First-principles data

amorphous indium-gallium oxide (1:1 In:Ga), O atom (bonded to 1 In and 2 Ga; 3.19 Å from the defect) at interstitial H (charge -1; as H on metal; nearest metals Ga at 1.7 Å, In at 1.8 Å, Ga at 2.7 Å, In at 3.1 Å and Ga at 3.3 Å) by LAK on r²SCAN geometries (remark: such values missed their lab check; a learned potential made the glass; usually not the lowest form at this charge; includes a lasting rearrangement of the glass) => ¹⁷O quadrupole coupling constant (C_Q) 5.36 MHz
an O vacancy near the interface of amorphous Al2O3 on amorphous SiO2, 1.7 Å into the amorphous SiO2 from interface 1 by HSE06 (remark: one site in one model; this method missed its lab check) => thermodynamic transition level ε(+2/0) relative to the valence band maximum of amorphous Al2O3 2.71 eV
MoC (P-6m2), vacancy-assisted palladium migration, on C's site, paired with a vacancy of C by r²SCAN (remark: this method missed its lab check; an upper bound) => diffusion activation energy at constant vacancy concentration 2.19 eV
zinc-blende InAs (F-43m), interstitial Co, with the pure elements as reservoirs by rev-vdW-DF2 with HSE06 band edges (remark: a lower state may be missing; not checked against measurements) => formation energy with the Fermi level at midgap 1.87 eV, ground-state defect charge for E_F − E_V = E_g/2 2 e
C-type Dy2O3, Al_Dy, on the 8a site with 6 O neighbours at a mean 2.28 Å, in the growth that favours it most, with chemical potentials relative to the elements of -6.92 eV for Al and -7.83 eV for Dy by r²SCAN with HSE06 band edges + a polaron self-interaction correction (remark: the guest's 4f shell is frozen; not checked against measurements) => charge-state +1 formation energy (E_F at the VB maximum) 1.08 eV
Mo3Al (Pm-3n), Zn_Al by optB86b-vdW on r²SCAN geometries (remark: not checked against measurements) => solution energy of Zn relative to bulk Zn and bulk Al 0.90 eV
the aqueous cleavage of the Si-Si bond of SiH3-SiH3 (a cluster model of silicon) by water, no further explicit waters, etchant at 1 mol/L, direct path with no adduct by ωB97M-V/SMD//B3LYP-D4 (remark: this method missed its lab check; a structure keeps a stray imaginary mode) => electronic energy of the reactant complex relative to the isolated reactants -6.4 kJ mol⁻¹
α-cristobalite SiO2(101) slab bearing 4.9 single silanols (≡Si-OH) per square nanometer of surface, band of the Hf-O stretch of OH bonded to Hf and Zr (one mode per cell) at the reacting site after the step Hf-O-H* + Zr(NMe2)4 → Hf-O-Zr(NMe2)3* + HNMe2 (earlier: HfCl4 binds at O-H and loses Cl as HCl, then H2O replaces the grafted group's Cl with OH, releasing HCl (three times)), 1.6 nm² cell by r²SCAN+rVV10 (remark: not checked against measurements; the product may have lower forms; less sure, as it couples to atoms that were held) => IR intensity per cell with the field normal to the surface 17 km/mol
W diffusion along the Σ5(210)[001] symmetric tilt GB in bcc Mo by r²SCAN (remark: this method missed its lab check) => ΔE_sub of W relative to the most stable W state there 0.00 eV, interstitial or interstitialcy W defect energy, with the most stable W state there as zero 2.14 eV
reaction Hf(CH3O)(MeCp)2(NH2)* → Hf(MeCp)2(NH2)* + CH3O* on Hf/N-terminated HfN(100) by RPBE//rev-vdW-DF2 => E_a from the adsorbed reactant 1.17 eV
a bilayer of BiTeI (Te-Bi-I from the bottom) on BiTeI (I-Bi-Te from the bottom) sliding from AcB CbA to AcB AcB stacking, sites lettered from the bottom, anions in capitals by rev-vdW-DF2 (remark: not checked against measurements) => in-plane lattice constant held at the single-layer value 4.354 angstrom
Sb2Te3, Sb recoil, tetradymite structure, bonded to 6 Te, 140-atom cell at 0 K, at r2SCAN+rVV10's lattice, kicked about 3° off [000-1], 49° from pointing at a bonded neighbour, on a line that passes 2.3 Å from the Sb atom 4.0 Å ahead, one trajectory after a recoil of 5.76 eV by r²SCAN molecular dynamics => PE at 8.04 fs, referenced to the perfect lattice 0.11 eV, PE at 11.76 fs, referenced to the perfect lattice 0.23 eV, PE at 15.55 fs, referenced to the perfect lattice 0.39 eV, PE at 23.35 fs, referenced to the perfect lattice 0.84 eV, PE at 35.91 fs, referenced to the perfect lattice 1.76 eV, PE at 50.48 fs, referenced to the perfect lattice 2.64 eV